Simulation summary

Within PBE+D3(BJ), N on the S site in ordered NbS<sub>0.5</sub>Se<sub>1.5</sub> (No. 156) (1 in 4) is found to have a lattice parameter a of 3.380 Å, a c of 12.37 Å, a mean dopant-site bond length (CN = 3) of 2.022 Å and a relative change in mean atomic volume of -1.181 %.